Computed values

Compound, Case, Theory, Remark, Result
the aqueous cleavage of the Si-Ge bond of Si(OH)3-GeH3 (a cluster model of SiGe) by HF2⁻, "3 further explicit waters, etchant at 1 mol/L, associative path", ωB97M-V/SMD//B3LYP-D4, "this method missed its lab check; in ωB97M-V/SMD it lies below a neighboring minimum, so is no barrier from that side", "ΔG(TS3, H transfer) vs. separated reactants at 25 °C 15.0 kJ/mol"
SiO2 on Si(111) (model 2), Si atom (bonded to 4 Si at 2.35 to 2.36 Å; 8.6 Å into the Si from the interface) in a stack, PBEsol ΔSCF on HSE06 geometries, atoms' shifts narrowly missed their lab check; one small model of the interface; the frozen core made Si's shifts 12% too large in test molecules, "Si 2p CLS vs. mean BE inside the Si 0.00 eV; Si 2p XPS shift (initial-state part, referenced to the average peak position inside the Si) 0.00 eV; electronic relaxation contribution to the Si 2p BE shift from the average over interior atoms of the silicon layer 0.00 eV"
a-In–Ga–Zn–O with cation ratio In:Ga:Zn = 1:1:4, "In atom (bonded to 5 O; 3.46 Å from the defect) at interstitial H (charge -1; as a hydroxyl; nearest metals Zn at 2.5 Å, Zn at 2.5 Å, Zn at 2.5 Å, Zn at 2.6 Å and Zn at 3.1 Å)", HSE06 on r2SCAN geometries, "such values missed their lab check, which had only other elements; a learned potential made the glass; metals trap two of the electrons, and in HSE06 such forms are almost never as stable as charge +1", ¹¹⁵In quadrupolar coupling constant C_Q 265 MHz
inward diffusion of H at the Si-terminated MnP-type RhSi(011) surface, "axes b < a < c, 1.3 H atoms/nm², from its most stable site on the surface to that up to 2.15 Å deep", rev-vdW-DF2, not checked against measurements, "Ea (overall, without ZPE) 1.11 eV; ZPE correction to the activation energy -0.02 eV; pre-exponential factor at 300 °C 9.3e+12 s⁻¹"
a shorted capacitor of polar (Pca21) Hf0.5Zr0.5O2 (001) between Ti-ended TiN(111) electrodes, "8 cation planes thick, ordered alloy, rock-salt TiN strained to fit the film, abrupt single-domain model, polarization counted from cubic fluorite, with Ti in place of all the outermost cations at its top interface, polarized away from the top interface, at the interface that the polarization points toward", r2SCAN+rVV10, not checked against measurements; the film became distorted at an interface; the film reconstructed here, surface density of contacts between the film's Zr and the electrode's Ti 13.9 per nm²; shortest contact distance between film Zr and electrode Ti atoms 2.89 Å; mean interfacial bond length between film Zr and electrode Ti 3.37 Å
amorphous InGaZnO₄ with a low mass density of 4.75 g cm⁻³, "O atom (bonded to 1 In and 2 Ga at 1.86 to 2.16 Å), melt-quench model no. 2, without defects", r2SCAN with semicore states, such values missed their lab check; a learned potential made the glass, electric quadrupole coupling constant C_Q of the O-17 nucleus 5.02 MHz
bare Ru(0001), "reaction SiH2* → SiH* + H* (further dissociation; following SiH4 → SiH3* + H* and then SiH3* → SiH2* + H*; the grafted Si is bonded to three Ru of the surface), 1.01 nm² cell", r2SCAN+rVV10, "not checked against measurements; a ligand had already left the adsorbed group, unlike in the equation; the starting fragment isn't quite the equation's", reaction energy (ΔE_rxn) 0.18 eV; ΔEr to the product at the lowest-energy site found -0.02 eV
"CF₂ on dehydrated amorphous SiO₂ with strained, exposed Si and 1.4 free OH/nm²", "coverage 0.69 per nm², reacted: its C on 1 O and 1 Si, inserted into a surface bond, and in the surface 1 Si-O bond opened", HSE06-D3//r2SCAN+rVV10, "the same calculation in r2SCAN+rVV10 missed its lab check; one small patch, and a learned potential made the glass; the surface is metastable, as it has a lower form; other products may be lower", reactive adsorption energy relative to the gas-phase molecule (negative = exothermic) -2.85 eV